DFT results

| formula | system | method | remark | result |
|---|---|---|---|---|
| amorphous SiO₂ with 4.1 OH per 100 Å² of surface | isopropoxodimethylaluminium adsorbed on a full inhibitor layer of (dimethylamino)trimethylsilane (bound by SiMe3(NMe2) + H* → SiC3H9* + C2H7N; 2.8 per nm²), less one molecule per cell,, 1.45 nm² of surface per supercell | transition-state theory on rev-vdW-DF2//r2SCAN+rVV10 | not checked against measurements; one patch of a glass that a learned potential made; the slab has a lower form; with estimated vibrations | Arrhenius activation energy of molecular desorption at 250 °C 0.88 eV; log10 k_des (k_des in s⁻¹) for desorption of the intact molecule at 150 °C 9.5; log10 k_des (k_des in s⁻¹) for desorption of the intact molecule at 250 °C 11.5; log10 k_des (k_des in s⁻¹) for desorption of the intact molecule at 350 °C 12.8 |
| bare W(110) | (cyclopentadienyl)tris(dimethylamido)hafnium adsorbed on a full inhibitor layer of butanoic acid (bound by nPrCOOH → C4H7O* + O* + ½ H2; 4.0 per nm²), less one molecule per cell,, 1.48 nm² cell | transition-state theory on r2SCAN+rVV10 | not checked against measurements; with estimated vibrations | Arrhenius activation energy of molecular desorption at 250 °C 1.86 eV; log10 A (s⁻¹), molecular desorption, 250 °C 24.0; log10 k_des (k_des in s⁻¹) for desorption of the intact molecule at 150 °C 1.8; log10 k_des (k_des in s⁻¹) for desorption of the intact molecule at 250 °C 6.1; log10 k_des (k_des in s⁻¹) for desorption of the intact molecule at 350 °C 8.9 |
| a-Si₃N₄ slab terminated by NH₂ (4.3 nm⁻²) and NH (4.3 nm⁻²) | tricarbonyl(trimethylenemethane)ruthenium adsorbed on a full inhibitor layer of methanesulfonic acid (bound by MeSO3H + NH2* → CH3SO3* + NH3; 3.4 per nm²), 1.16 nm² of surface per supercell | transition-state theory on ωB97M-V//r2SCAN+rVV10 | not checked against measurements; one patch of a glass that a learned potential made; the slab has a lower form; with estimated vibrations | Arrhenius activation energy of molecular desorption at 250 °C 0.63 eV; log10 k_des (k_des in s⁻¹) for desorption of the intact molecule at 150 °C 10.0; log10 k_des (k_des in s⁻¹) for desorption of the intact molecule at 250 °C 11.5; log10 k_des (k_des in s⁻¹) for desorption of the intact molecule at 350 °C 12.4 |